DFT results

With ωB97M-V/C-PCM//B3LYP-D4 with no outer waters and a literature proton hydration energy, we obtain for the aqueous equilibrium [Ba(C₂HO₄)(H₂O)₇]⁺ + H₂O ⇌ [Ba(C₂O₄)(H₂O)₈] + H⁺ (ligand, in any protonation state: oxalate) (remark: the same calculation in ωB97M-V/SMD missed its lab check) an ionisation constant pKa at 25 °C of 8.5. Calculations on the reaction [Pt(HSO₄)(H₂O)₃]⁺(aq) ⇌ [Pt(SO₄)(H₂O)₃](aq) + H⁺(aq) (ligand, in any protonation state: sulfate) with ωB97M-V/SMD//B3LYP-D4 with no outer waters and a literature proton hydration energy (remark: this method missed its lab check; the method's mean absolute error on like measurements is 4.1 log units) yield an ionisation constant pKa at 25 °C of -8.2 and a standard reaction Gibbs energy at 25 °C of -46.6 kJ/mol. Calculations on the dissociation of [Ag(C₃H₂O₄)(H₂O)₂]⁻ in water into [Ag(C₃H₂O₄)(OH)]²⁻, H₂O and H⁺ (ligand, in any protonation state: malonate) with PBE0-D3(BJ)/SMD//B3LYP-D4 with no outer waters and a literature proton hydration energy (remark: the same calculation in ωB97M-V/SMD missed its lab check; the method's mean absolute error on like measurements is 4.1 log units) yield an ionisation constant pKa at 25 °C of 12.5. Calculations on [Y(H₂PO₄)(H₂O)₇]²⁺(aq) + H₂O(aq) ⇌ [Y(HPO₄)(H₂O)₈]⁺(aq) + H⁺(aq) (ligand, in any protonation state: phosphate) with r²SCAN-D4/SMD//B3LYP-D4 with no outer waters and a literature proton hydration energy (remark: the same calculation in ωB97M-V/SMD missed its lab check; the method's mean absolute error on like measurements is 4.0 log units) yield an ionisation constant pKa at 25 °C of 4.7. With ωB97M-V/SMD//B3LYP-D4 with 12 explicit outer waters, we obtain for the aqueous equilibrium [Zn(C2H3N3)2(H2O)4]²⁺ ⇌ [Zn(C2H2N3)(C2H3N3)(H2O)4]⁺ + H⁺ (ligand, in any protonation state: 1,2,4-triazole) (remark: this method missed its lab check; the method's mean absolute error on like measurements is 1.6 log units) an ionisation constant pKa at 25 °C of 4.5 and a standard reaction Gibbs energy at 25 °C of 25.7 kJ/mol. Calculations on the aqueous equilibrium [TeO(C6H4O2)(OH)3]⁻ ⇌ [TeO2(C6H4O2)(OH)2]²⁻ + H⁺ (ligand, in any protonation state: catecholate) with r²SCAN-D4/SMD//B3LYP-D4 with no outer waters and a literature proton hydration energy (remark: the same calculation in ωB97M-V/SMD missed its lab check; the method's mean absolute error on like measurements is 4.0 log units) yield an ionisation constant pKa at 25 °C of 12.9. Calculations on the reaction [Mn(C₂H₇O₇P₂)(H₂O)₄]⁺(aq) ⇌ [Mn(C₂H₆O₇P₂)(H₂O)₄](aq) + H⁺(aq) (ligand, in any protonation state: 1-hydroxyethane-1,1-diphosphonate) with ωB97M-V/SMD//B3LYP-D4 with no outer waters and a literature proton hydration energy (remark: this method missed its lab check; the method's mean absolute error on like measurements is 4.1 log units) yield an ionisation constant pKa at 25 °C of -3.3 and a standard reaction Gibbs energy at 25 °C of -18.9 kJ/mol. Calculations on the reaction [Mg(C₃H₃O₄)(H₂O)₄]⁺(aq) ⇌ [Mg(C₃H₂O₄)(H₂O)₄](aq) + H⁺(aq) (ligand, in any protonation state: malonate) with r²SCAN-D4/SMD//B3LYP-D4 with 12 explicit outer waters (remark: the same calculation in ωB97M-V/SMD missed its lab check; the method's mean absolute error on like measurements is 2.6 log units) yield an ionisation constant pKa at 25 °C of 5.2. Calculations on the aqueous-phase deprotonation step [WO₂(H₃SiO₄)₂(H₂O)₂] → [WO₂(H₃SiO₄)₂(OH)(H₂O)]⁻ + H⁺ (ligand, in any protonation state: silicate) with ωB97M-V/SMD//B3LYP-D4 with 12 explicit outer waters (remark: this method missed its lab check; the method's mean absolute error on like measurements is 1.6 log units) yield an ionisation constant pKa at 25 °C of 4.7 and a standard reaction Gibbs energy at 25 °C of 27.0 kJ/mol. With LC-ωPBE-D3(BJ)/SMD//B3LYP-D4 with no outer waters and a literature proton hydration energy, we obtain for the aqueous-phase deprotonation step [NbO(C₂H₃O₂)(OH)₂(H₂O)₂] → [NbO(C₂H₃O₂)(OH)₃(H₂O)]⁻ + H⁺ (ligand, in any protonation state: acetate) (remark: the same calculation in ωB97M-V/SMD missed its lab check; the method's mean absolute error on like measurements is 4.1 log units) an ionisation constant pKa at 25 °C of 5.8. Calculations on the reaction [Mn(CH₂N₅)(H₂O)₅]⁺(aq) ⇌ [Mn(CH₂N₅)(OH)(H₂O)₄](aq) + H⁺(aq) (ligand, in any protonation state: 5-aminotetrazolate) with ωB97M-V/C-PCM//B3LYP-D4 with no outer waters and a literature proton hydration energy (remark: the same calculation in ωB97M-V/SMD missed its lab check) yield an ionisation constant pKa at 25 °C of 10.0. With ωB97M-V/C-PCM//B3LYP-D4 with no outer waters and a literature proton hydration energy, we obtain for the dissociation of [Zr(H₃SiO₄)(OH)(H₂O)₆]²⁺ into [Zr(H₃SiO₄)(OH)₂(H₂O)₃]⁺, H⁺ and 2 H₂O in water (ligand, in any protonation state: silicate) (remark: the same calculation in ωB97M-V/SMD missed its lab check) an ionisation constant pKa at 25 °C of -9.1. Calculations on the reaction [Sr(C₅H₇O₂)(H₂O)₆]⁺(aq) ⇌ [Sr(C₅H₇O₂)(OH)(H₂O)₅](aq) + H⁺(aq) (ligand, in any protonation state: acetylacetonate) with LC-ωPBE-D3(BJ)/SMD//B3LYP-D4 with no outer waters and a literature proton hydration energy (remark: the same calculation in ωB97M-V/SMD missed its lab check; the method's mean absolute error on like measurements is 4.1 log units) yield an ionisation constant pKa at 25 °C of 19.3. With PBE0-D3(BJ)/SMD//B3LYP-D4 with no outer waters and a literature proton hydration energy, we obtain for the aqueous-phase deprotonation step [Hf(H₃SiO₄)₂(OH)₂(H₂O)₂] → [Hf(H₃SiO₄)₂(OH)₃(H₂O)]⁻ + H⁺ (ligand, in any protonation state: silicate) (remark: the same calculation in ωB97M-V/SMD missed its lab check; the method's mean absolute error on like measurements is 4.1 log units) an ionisation constant pKa at 25 °C of 7.9.